First-principles data

r²SCAN + T-matrix and Boltzmann transport run on 4H-carborundum (P63mc, hexagonal), C-site Re (Re_C), 4H polytype, quasi-cubic (k) C site, charge +1, 2 unpaired electrons, Re relaxed off the site, no free-carrier scattering, 1e20 defects/cm³, averaged over directions (remark: this method missed its lab check on dopants that give free carriers; the defect's scattering is probably a little low; leaves out scattering by the defect's spin or reorientation) finished: phonon thermal conductivity degradation (T = 300 K) = 75 %, 300 K thermal resistivity rise due to defects = 6.9 m K/kW
PBEsol (partly with r²SCAN force constants) + T-matrix and Boltzmann transport run on rock-salt magnesium monoxide, Mg-site As (As_Mg), neutral, 1 unpaired electron, 1e20 defects/cm³ (remark: the same calculation in r2SCAN missed its lab check; leaves out scattering by the defect's spin or reorientation) finished: phonon thermal conductivity degradation (T = 300 K) = 34 %, 300 K thermal resistivity rise due to defects = 9.3 m K/kW
r²SCAN + T-matrix and Boltzmann transport run on zinc-blende boron monophosphide, B-site Na (Na_B), charge +1, 1 unpaired electron, Na relaxed off the site, no free-carrier scattering, 1e20 defects/cm³ (remark: this method missed its lab check on dopants that give free carriers; leaves out scattering by the defect's spin or reorientation; rough, as its spin state depends on the k-points; rough, as an atom is too loosely held to be harmonic; its structure depends on the supercell's size) finished: phonon thermal conductivity degradation (T = 300 K) = 74 %, 300 K thermal resistivity rise due to defects = 6.1 m K/kW
HSE06 (partly with r²SCAN force constants) + T-matrix and Boltzmann transport run on alpha-gallia, Ga-site Cu (Cu_Ga), neutral, 2 unpaired electrons, 1e20 defects/cm³, averaged over directions (remark: the same calculation in r2SCAN missed its lab check; leaves out scattering by the defect's spin or reorientation) finished: phonon thermal conductivity degradation (T = 300 K) = 1.4 %, 300 K thermal resistivity rise due to defects = 0.94 m K/kW
HSE06 (partly with r²SCAN force constants) + T-matrix and Boltzmann transport run on alpha-Al2O3 (R-3c), interstitial F, charge +1, no free-carrier scattering, 1e20 defects/cm³, averaged over directions (remark: the same calculation in r2SCAN missed its lab check on dopants that give free carriers; the defect's scattering is probably a little low; may not be converged in the phonon mesh) finished: phonon thermal conductivity degradation (T = 300 K) = 25 %, 300 K thermal resistivity rise due to defects = 8.7 m K/kW
PBEsol (partly with r²SCAN force constants) + T-matrix and Boltzmann transport run on gallium(III) antimonide-I, Sb-site Sn (Sn_Sb), charge -1, no free-carrier scattering, 1e20 defects/cm³ (remark: the same calculation in r2SCAN missed its lab check on dopants that give free carriers; the defect's scattering is probably a little low; the host's gap nearly or wholly closes in this functional) finished: phonon thermal conductivity degradation (T = 300 K) = 13 %, 300 K thermal resistivity rise due to defects = 5.1 m K/kW
HSE06 (partly with r²SCAN force constants) + T-matrix and Boltzmann transport run on BN (F-43m), Cu on B's site, charge -1, 1 unpaired electron, no free-carrier scattering, 1e20 defects/cm³ (remark: the same calculation in r2SCAN missed its lab check on dopants that give free carriers; the defect's scattering is probably a little low; leaves out scattering by the defect's spin or reorientation; rough, as its electronic state depends on the k-points; the force constants are rough) finished: phonon thermal conductivity degradation (T = 300 K) = 71 %, 300 K thermal resistivity rise due to defects = 2.7 m K/kW
PBEsol (partly with r²SCAN force constants) + T-matrix and Boltzmann transport run on diamond cubic elemental silicon, substitutional Sr impurity (Sr_Si), charge +1, 1 unpaired electron, Sr relaxed off the site, no free-carrier scattering, 1e20 defects/cm³ (remark: the same calculation in r2SCAN missed its lab check on dopants that give free carriers; leaves out scattering by the defect's spin or reorientation; rough, as its spin state depends on the k-points; rough, as an atom is too loosely held to be harmonic; rough, as it relaxed to another structure than r2SCAN's; that move may be an artifact of one k-point; sensitive to a small gap between the defect's levels) finished: phonon thermal conductivity degradation (T = 300 K) = 79 %, 300 K thermal resistivity rise due to defects = 29 m K/kW